First-principles data

| compound | space group | method | elastic stiffness constant C11 [GPa] | elastic stiffness constant C12 [GPa] | elastic stiffness constant C13 [GPa] | elastic stiffness constant C22 [GPa] | elastic stiffness constant C23 [GPa] | elastic stiffness constant C33 [GPa] |
|---|---|---|---|---|---|---|---|---|
| PtS2Cl2 | C2/m | r2SCAN+rVV10 | 34.6 | 9.1 | 16.0 | 139 | 58.1 | 117 |
| CaPdSi2 | Cmcm, orthorhombic | r2SCAN meta-GGA | 131 | 69.0 | 48.1 | 166 | 93.1 | 163 |